Simulation summary

Crystal, Symmetry, System, Method, "Near-Fermi-level density of states (DOS, window half-width ≈ 0.2 eV) [states/eV per atom]"
Ag5MgSr, #119, (001)-plane biaxial strain: +0.5%, r2SCAN-L, 0.381
SnAuCu, #139, -, r2SCAN+SOC, 0.286